First-principles data

crystal, case, theory, remark, result
"slab model of the orthorhombic Pca21 HfO₂ (010) surface (free-standing, 6 cation layers)", "polar axis c, 2×1 cell, bare, doped with 1 Al for Hf and 1 interstitial H per 53 Å² cell, dopants in the outermost cation layer at the face with the higher vacuum level before doping", r2SCAN+rVV10, not checked against measurements, Al doping energy ΔE with uptake of corundum Al2O3 and H₂O and release of m-HfO₂ -1.116 eV per Al; change in vacuum level difference upon doping (initially higher-E_vac face minus initially lower-E_vac face) -0.95 eV
a free-standing (010) film of 6 cation layers cut from polar orthorhombic (Pca21) ZrO2, "polar axis c, 2×1 cell, bare, doped with 1 Al for Zr and 1 interstitial H per 54 Å² cell, dopants in the second cation layer", r2SCAN+rVV10, not checked against measurements, Al doping energy ΔE with uptake of corundum Al2O3 and H₂O and release of m-ZrO₂ -0.404 eV per Al; doping-induced change in the vacuum level difference (dopant-side surface minus opposite surface) -0.17 eV
a free-standing (110) film of 6 cation layers cut from rutile (P42/mnm) TiO2, "2×1 cell, bare, doped with 2 Al for Ti and 1 O vacancy per 38 Å² cell, dopants in the second cation layer", LDA on r2SCAN+rVV10 geometries, not checked against measurements, solution energy (taking up corundum and giving off rutile TiO2) 0.979 eV per Al; doping-induced change in the vacuum level difference (dopant-side surface minus opposite surface) 0.50 eV